Simulation summary

At the DFT-r2SCAN level, CaBi2O4 [C2/m] shows an electron mass (at 14° from the normal to the bc plane) of 0.36 m_e, an electron mass (along b) of 0.45 m_e and an electron mass (at 14° from c) of 1.1 m_e.

At the r²SCAN+rVV10 shifted to the HSE06 gap level, Sr2AlSbSe5 [Cmc21] shows a refractive index at 589 nm (along a) of 3.34, a refractive index at 589 nm (along b) of 3.07 and a refractive index at 589 nm (along c) of 3.25.

According to DFT-r2SCAN, TlF3 (thallic fluoride) [Pnma] has a mean Bader charge (Tl) of 2.01 e and a mean Bader charge (F) of -0.67 e.

At the DFT-r2SCAN level, Ta4GaP [P4/mcc] shows a states at Fermi level with spin-orbit coupling of 0.37 per eV per atom.

According to DFT-r2SCAN, Hf2Cu2Al [P4/mbm] has a reflectance (450 nm) of 54 %, a reflectance (550 nm) of 57 %, a reflectance (633 nm) of 58 % and a reflectance (650 nm) of 58 %.

According to DFT-r2SCAN, CaScPd2Al4 [Amm2] has a states at the Fermi level per eV per atom of its element (Ca 3d) of 0.41, a states at the Fermi level per eV per atom of its element (Sc 3d) of 1.03, a states at the Fermi level per eV per atom of its element (Pd 4d) of 0.14 and a states at the Fermi level per eV per atom of its element (Al 3p) of 0.43.

According to DFT-r2SCAN, the 99Ru Mössbauer effect in LiRuF6 [R-3] has an isomer shift against Ru metal (Ru) of 0.08 mm/s, a quadrupole coupling (Ru) of -0.03 mm/s, a field gradient Vzz (Ru) of -0.40 ×10²¹ V/m² and a field gradient's asymmetry (Ru) of 0.11.

At the DFT-r2SCAN level, Mg3Pt4Sn [I4/mmm] shows a shear modulus of 65.1 GPa, a Young's modulus of 170 GPa, a Poisson ratio of 0.31, a density of 12.6 g/cm³, a hydrostatic bulk modulus of 147 GPa and a universal anisotropy index of 0.50.

According to r²SCAN+rVV10, C15H8O7S [P-1] has an electrons per atom (filled shells, C 2p) of 2.6, a band centre from the valence band top (filled shells, C 2p) of -5.28 eV, an electrons per atom (filled shells, H 1s) of 0.7, a band centre from the valence band top (filled shells, H 1s) of -5.65 eV, an electrons per atom (filled shells, O 2p) of 4.4 and a band centre from the valence band top (filled shells, O 2p) of -4.52 eV.

At the r²SCAN+rVV10 level, RbTcCl6 [R-3m] shows a volume of 26.1 Å³ per atom.

At the r²SCAN+U+rVV10 level, CaMn3Cl8 [R-3m] shows an electron density of states mass of 4.7 m_e, an effective density of conduction states at 300 K of 2.6e+20 per cm³, a distance to the next conduction band of its spin of 0.00 eV, a hole mass of 4.4 m_e, a hole density of states mass of 8.0 m_e and an effective density of valence states at 300 K of 5.6e+20 per cm³.

According to r²SCAN+rVV10, PtIrTe6 [R-3] has a unscreened plasma energy of free electrons of 3.64 eV, a least unscreened plasma energy over polarisations of 2.83 eV, a lowest plasmon of 18.18 eV, a sunlight absorbed by an opaque piece of 40 %, a daylight through a 10 nm film of 15 % and a width of hyperbolic range of 0.00 eV.